Calculated properties

An O atom (bonded to 3 In; 3.24 Å from the defect) at an O vacancy (charge 0; the missing O was bonded to 4 In; nearest metals In at 1.4 Å, In at 2.0 Å, In at 2.4 Å, In at 2.5 Å and Zn at 3.3 Å) in non-crystalline In-Zn oxide of metal composition In:Zn = 1:1 was studied in HSE06 on r2SCAN geometries (remark: such values missed their lab check; a learned potential made the glass), where its quadrupole coupling C_Q of ¹⁷O equals 4.29 MHz. An O atom (bonded to 1 Ga and 2 Zn; 3.24 Å from the defect) at an O vacancy holding one H (charge -1; as H on metal; the missing O was bonded to 1 Ga and 2 Zn; nearest metals Zn at 1.3 Å, Zn at 2.0 Å, Ga at 2.7 Å, Ga at 3.2 Å and Ga at 3.4 Å) in non-crystalline Ga-Zn oxide of metal composition Ga:Zn = 1:2 was studied in HSE06 on r2SCAN geometries (remark: such values missed their lab check; a learned potential made the glass; metals trap two of the electrons, and in HSE06 such forms are almost never as stable as charge +1; the sign means little, as η is near 1), where its quadrupole coupling C_Q of ¹⁷O equals 4.97 MHz.